| compound | symmetry | case | functional | remark | result | observed |
|---|---|---|---|---|---|---|
| Ga4Al4P3As5 | Pm | - | DFT-PBEsol | - | calculated direct band gap 1.017 eV | - |
| CuSnO2 | P4mm | - | PBE+D3(BJ) | - | DOS within ~0.2 eV of EF 0.393 states/eV per atom; mean Fermi velocity ⟨vF⟩ 3.505 10⁵ m/s | - |
| Mo2SeTe3 | P3m1 | -2.25% biaxial strain in the (0001) plane | PBE+D3(BJ) | - | average volume per atom 22.2 Å3/atom | - |
| TaNbP4 | Cm | +2.4% uniaxial deformation along [100] | PET-MAD-S 1.6 (machine-learned potential) | - | average volume per atom 16.2 Å3/atom | - |
| Mn3Co3Ga2 | R-3m | - | MACE-MPA-0 (machine-learned potential) | - | bulk modulus B 128 GPa | - |
| magnesium metastannate | I4/mcm | - | DFT-PBEsol | - | average volume per atom 11.9 Å3/atom | - |
| MgSnV2O8 | Amm2 | - | DFT-PBE | - | theoretical density 4.119 g/cm^3; mean nearest-neighbour (NN) spacing 1.861 angstrom; cell length a 5.946 angstrom; b 5.462 angstrom; c 9.257 angstrom; mean Sn-site bond distance (CN = 4) 1.982 angstrom | - |
| Lu3AlO6 | Pm | - | DFT-PBE | - | conduction-band effective mass 0.35 m₀ | - |
| Al4Sb3Bi | Cm | - | hybrid DFT (HSE06) | - | calculated electronic band gap 1.40 eV | - |
| RbAuBr4 | P21/c | - | DFT-PBEsol | - | cell length a 7.408 angstrom; b 6.152 angstrom; c 10.39 angstrom; theoretical density 5.023 g/cm^3; mean nearest-neighbour (NN) spacing 2.618 angstrom; ∠(a, c) of the conventional cell 122.8 deg | RbAuBr4 (phase not stated): density = 4.92 g/cm³ (pycnometry) |
| HfWO5 | Pmm2 | +2% biaxial strain in (001), no Poisson relaxation | HSE06@PBE | - | calculated electronic band gap 1.69 eV | - |
| Ge4SSe3 | Pm | +3.6% biaxial strain in (001), no Poisson relaxation | rev-vdW-DF2 | - | hole effective mass mh* harmonically averaged over directions 0.635 m₀; strain energy Es 15.75 meV per atom; mean in-plane stress σ∥ (positive = tensile) 2.854 GPa | - |
| cobalt chloride | - | ultrathin sheet | DFT (r2SCAN) | - | ionization potential (IP) 6.94 eV | - |
| Li2BaSrF6 | P4/mmm | - | PBE+D3 | - | calculated electronic band gap 6.79 eV | - |
| Sn3As4 | P-43m | - | revTPSS | - | conduction-band effective mass 0.19 m₀ | - |
| zinc metatitanate | Pna21 | under biaxial strain of -1.5% in the (001) plane | DFT-PBE | doubtful | cell length a 5.266 angstrom; shortest Zn nearest-neighbour distance 2.005 angstrom; distance from Zn to its farthest first-shell neighbor 2.158 angstrom | - |